When the etch step (*O)2SiF2 + NF3(g) → (*O)SiF3 + *ONF2 (NF3 breaking the Si-O back bond) on amorphous SiO2 with 4.1 F per nm² (at the Si that starts bonded to F at 1.56, F at 1.58, O at 1.60 and O at 1.61 Å, whose 1.61 Å bond breaks, 1.45 nm² cell) is calculated with r2SCAN+rVV10 (remark: one patch of a glass that a learned potential made; one site of one small amorphous model; the surface is metastable, as it has a lower form), the change in outward dipole moment per cell from the initial surface to the transition state is 0.45 e Å and the outward dipole moment of the cell with the products adsorbed, relative to the unreacted surface is -0.13 e Å. When the etch step (*Si)2(*SiCl)CCl + Cl2(g) → (*Si)2CCl2 + *SiCl2 (Cl2 breaking the C-Si dimer bond; C in place of the reacting Si atom) on Cl/Si(100)-(2×1) with Cl-Si-Si-Cl dimers (1.18 nm² surface cell) is calculated with r2SCAN+rVV10, the change in outward dipole moment per cell after the reaction step and removal of any gaseous product, relative to the surface before the step is 0.02 e Å.